Simulation summary

When neutral Sb on the In site in ordered In0.25Ga0.75P0.75Sb0.25 in Pmm2 (32-atom cell) is calculated with DFT-PBEsol, the density of states within about 0.4 eV of the Fermi energy is 0.082 states/eV per atom.